First-principles data

Compound  Symmetry  System  Functional  Remark  Lowest zone-center optical phonon frequency (negative if imaginary) [cm^-1]
ordered TaSi0.75Ge0.25  Pmmm  -  DFT-PBEsol  -  -97.87
SrMgTe2  P4/mmm  -  DFT-PBEsol  -  -37.87
ZrTaC2  P4/mmm  +6.75% shear strain between [001] and [110]  DFT-PBE  -  175.7
ordered In0.5Ga0.5Sb  P3m1  -3% strain applied along the [1-100] axis  PET-OMAD-S (machine-learned potential)  -  30.77
Li3La  Pm-3m  -  DFT-PBEsol  -  -46.53
fluorite-type LuH2  Fm-3m  +1% (111) biaxial strain, out-of-plane dimension fixed  DFT-PBEsol  -  966.5
ordered Ge0.125Si0.875  Amm2  -  DFT-PBEsol  -  86.07
AgCdInSb2  Cmc21  -  PET-MAD-S 1.6 (machine-learned potential)  doubtful: it relaxed to a cell whose proportions differ from the given one's by over 8%  20.70